formula, space group, case, functional, remark, result, observed
Hf2InLi, P4/mmm, -, HISS, -, DOS near EF (about ±0.2 eV) 0.363 states/eV per atom; average band velocity magnitude at EF 3.841 10⁵ m/s; Hill shear modulus 45.74 GPa; modulus of elasticity (Hill average) 117.8 GPa; second-order elastic constant C11 124.6 GPa; second-order elastic constant C12 67.63 GPa, -
V5Cu, Cmmm, -, HISS, -, DOS near EF (about ±0.2 eV) 0.723 states/eV per atom, -
CuGaNb4, I422, -, HISS, -, DOS near EF (about ±0.2 eV) 0.535 states/eV per atom, -
VNi2Si3, P-4m2, -, HISS, -, DOS near EF (about ±0.2 eV) 0.354 states/eV per atom, -
AuPdSn, F-43m, -, hybrid DFT (HSE06), -, DOS near EF (about ±0.2 eV) 0.378 states/eV per atom; average band velocity magnitude at EF 11.68 10⁵ m/s, -
L12 AlCu3, Pm-3m, -, vdW-DF3-opt2, -, DOS near EF (about ±0.2 eV) 0.296 states/eV per atom; average band velocity magnitude at EF 10.67 10⁵ m/s, -
CoSi6Sr, P4/mmm, lattice parameters set to SrCoAl6 values, hybrid DFT (HSE06), "doubtful: a control may not isolate what it is meant to, or may not be quite as described", DOS near EF (about ±0.2 eV) 0.265 states/eV per atom, -
Ag5Pd, Cmmm, "(100) biaxial strain, ε = +2.4%", DFT (LDA), -, DOS near EF (about ±0.2 eV) 0.292 states/eV per atom, -
LaSeSnY, R3m, -, DFT-PBEsol, -, DOS near EF (about ±0.2 eV) 0.446 states/eV per atom; average band velocity magnitude at EF 3.626 10⁵ m/s; Hill shear modulus 24.02 GPa; modulus of elasticity (Hill average) 63.85 GPa; second-order elastic constant C11 84.55 GPa; second-order elastic constant C12 45.60 GPa, -
CuMoNbTi, F-43m, -, optB88-vdW, -, DOS near EF (about ±0.2 eV) 0.986 states/eV per atom; average band velocity magnitude at EF 3.408 10⁵ m/s, -
Ag2AlCu5, I4/mmm, -, DFT-PBEsol, -, DOS near EF (about ±0.2 eV) 0.265 states/eV per atom; Hill shear modulus 54.41 GPa; modulus of elasticity (Hill average) 145.0 GPa; second-order elastic constant C11 228.6 GPa; second-order elastic constant C12 75.38 GPa; second-order elastic constant C13 127.5 GPa, -
HfRhScZn, P4mm, -, AM05, doubtful, DOS near EF (about ±0.2 eV) 0.834 states/eV per atom; average band velocity magnitude at EF 2.963 10⁵ m/s, -
NiCu4, I4/m, -2.4% biaxial strain in the (001) plane, DFT (LDA), -, DOS near EF (about ±0.2 eV) 0.418 states/eV per atom, -
NiSbZr, P63mc, lattice parameters set to TiNiSb values, r2SCAN+rVV10, -, DOS near EF (about ±0.2 eV) 0.444 states/eV per atom, -
CdLaMgSc, F-43m, uniaxial strain ε = +2% along [100], r2SCAN+D3(BJ), -, DOS near EF (about ±0.2 eV) 1.110 states/eV per atom; average band velocity magnitude at EF 2.559 10⁵ m/s; strain energy 1.806 meV/atom; σ_uniaxial (tensile > 0) 1.209 GPa, -
SrPt2SiAl, I-4m2, on the lattice of SrPt2GaAl, DFT (r2SCAN), -, DOS near EF (about ±0.2 eV) 0.453 states/eV per atom; polarization-averaged intraband plasma energy 5.613 eV; unscreened plasma energy in the basal plane 6.499 eV; intraband plasma energy for polarisation parallel to the c axis 3.167 eV; direction-averaged ρλ 11.73 10⁻¹⁶ Ω m²; resistivity–mean free path product in the basal plane 8.791 10⁻¹⁶ Ω m², -
BaSiZn, P63/mmc, -, PBEsol+U, -, DOS near EF (about ±0.2 eV) 0.338 states/eV per atom, -
Cu5InTe, P4/mmm, -, vdW-DF-C09, -, DOS near EF (about ±0.2 eV) 0.291 states/eV per atom, -
Ag2MgSrZn2, P-3m1, -, DFT (LDA), -, DOS near EF (about ±0.2 eV) 0.425 states/eV per atom, -
Al3Ni2, Immm, "(100) biaxial strain, ε = +2%", BEEF-vdW, -, DOS near EF (about ±0.2 eV) 0.450 states/eV per atom; strain energy 7.564 meV/atom; mean in-plane stress (negative in compression) 4.349 GPa, -
PtPd2NiGe2, P-4m2, -, vdW-DF-cx, -, DOS near EF (about ±0.2 eV) 0.201 states/eV per atom, -
In3Rh2, P-3m1, uniaxial strain ε = -1.6% along [0001], HISS, -, DOS near EF (about ±0.2 eV) 0.501 states/eV per atom; strain energy 3.004 meV/atom; σ_uniaxial (tensile > 0) -3.033 GPa, -
Ga2PtRh3, P2/m, "(001) biaxial strain, ε = +3%", WC, -, DOS near EF (about ±0.2 eV) 0.751 states/eV per atom, -
MoSe4Ta2Te2, P3m1, -, HISS, -, DOS near EF (about ±0.2 eV) 0.530 states/eV per atom, -
Al3CoTa2, R-3m, "+1% [11-20] uniaxial strain, lateral dimensions fixed", r2SCAN+rVV10, -, DOS near EF (about ±0.2 eV) 0.749 states/eV per atom; strain energy 1.533 meV/atom; σ_uniaxial (tensile > 0) 3.321 GPa, -
Cu3Te2, R32, -, DFT (r2SCAN), -, DOS near EF (about ±0.2 eV) 0.651 states/eV per atom; polarization-averaged intraband plasma energy 3.324 eV; unscreened plasma energy in the basal plane 3.679 eV; intraband plasma energy for polarisation parallel to the c axis 2.465 eV; direction-averaged ρλ 16.58 10⁻¹⁶ Ω m²; resistivity–mean free path product in the basal plane 13.96 10⁻¹⁶ Ω m², -
HfYZr2, Cmmm, -, optB86b-vdW, -, DOS near EF (about ±0.2 eV) 1.478 states/eV per atom; average band velocity magnitude at EF 3.865 10⁵ m/s, -
Ba2MgPd, R3m, -, M06-SX, -, DOS near EF (about ±0.2 eV) 0.465 states/eV per atom; average band velocity magnitude at EF 4.682 10⁵ m/s, -
Ga3Hf2W, R-3m, lattice parameters set to Hf2WAl3 values, hybrid DFT (HSE06), -, DOS near EF (about ±0.2 eV) 0.412 states/eV per atom, -
Ta3VW4, Cmmm, -, DFT-PBEsol, -, DOS near EF (about ±0.2 eV) 0.780 states/eV per atom; Hill shear modulus 72.76 GPa; modulus of elasticity (Hill average) 199.7 GPa; Poisson's ratio (Voigt–Reuss–Hill average) 0.373; polycrystalline P-wave velocity 4.554 km/s; transverse elastic wave velocity in the polycrystal 2.052 km/s, -
MnRh, Pm-3m, "(110) biaxial strain, ε = +1.6%", DFT (r2SCAN), -, DOS near EF (about ±0.2 eV) 0.876 states/eV per atom; average band velocity magnitude at EF 3.903 10⁵ m/s; spin polarization around the Fermi energy 62.89 %; max. atomic spin moment ms 3.806 μ_B; strain energy 7.291 meV/atom; mean in-plane stress (negative in compression) 4.785 GPa, "unstrained MnRh (tetragonal CuAu (L1_0) type, P4/mmm): ordered moment = 2.3 μB (for Mn, 77 K, neutron diffraction)"
AuMgSr2, R3m, -, hybrid DFT (HSE06), -, DOS near EF (about ±0.2 eV) 0.593 states/eV per atom; average band velocity magnitude at EF 5.668 10⁵ m/s, -